DFT results

According to r2SCAN+U, V3Tl4F10 in I4/mmm, no. 139 has a nearest neighbours (V–F) of 2.06 Å and a nearest neighbours (Tl–F) of 2.80 Å. According to r2SCAN+rVV10, C10H6N2S2 in C2/c, no. 15 has a nearest neighbours (C–H) of 1.08 Å, a nearest neighbours (C–N) of 1.33 Å, a nearest neighbours (C–C) of 1.39 Å and a nearest neighbours (C–S) of 1.76 Å. According to r2SCAN+U, NiRhO4 in P2/m has a nearest neighbours (Rh–O) of 1.89 Å and a nearest neighbours (Ni–O) of 1.90 Å. At the r2SCAN+rVV10 level, KGeAsSe3 in P21/m shows a nearest neighbours (Ge–Se) of 2.48 Å, a nearest neighbours (As–Se) of 2.52 Å and a nearest neighbours (K–Se) of 3.32 Å. According to r2SCAN+rVV10, tellurium in C2/m, no. 12 has a nearest neighbours (Te–Te) of 3.04 Å. According to r2SCAN+rVV10, Np2AcNa3Te6 in C2/m, no. 12 has a nearest neighbours (Na–Te) of 3.18 Å, a nearest neighbours (Np–Te) of 3.18 Å and a nearest neighbours (Ac–Te) of 3.30 Å. According to r²SCAN, SnZnIrCa in C2/m, no. 12 has a nearest neighbours (Ir–Zn) of 2.52 Å, a nearest neighbours (Ir–Sn) of 2.68 Å and a nearest neighbours (Ca–Ir) of 3.01 Å. At the r²SCAN level, Ga2Cu4YCaSr4O14 in C2, no. 5 shows a nearest neighbours (Ga–O) of 1.84 Å, a nearest neighbours (Cu–O) of 1.90 Å, a nearest neighbours (Y–O) of 2.37 Å, a nearest neighbours (Ca–O) of 2.41 Å and a nearest neighbours (Sr–O) of 2.45 Å.